Simulation summary

The (100) surface of TiGeO4 in Pmn21 (8.7 Å film) was studied in r2SCAN meta-GGA, where its E_vac − E_CBM equals 4.13 eV.
Within HSE06@PBE, a two-dimensional structure of monoclinic BiSbTe3 in P2_1/m, no. 11 (1L) is found to have an E_vac − E_CBM of 4.12 eV.
A two-dimensional structure of Bi2AsSb3Se4Te5 was studied in HSE06 hybrid DFT (remark: doubtful), where its E_vac − E_CBM equals 4.27 eV.
The (001) surface of monoclinic zinc selenate (ZnSeO4) in P2/c, no. 13 (7.2 Å thick film) was studied in DFT (PBE) (remark: doubtful: the cells may differ in a second way, such as a distortion that only some of them made, so their differences needn't come from the stated change), where its E_vac − E_CBM equals 5.98 eV.